First-principles data

HSE06 run on Cl6HfV (space group P-31c) finished: sizes of the largest moments within atomic spheres (V) = 2.47 μB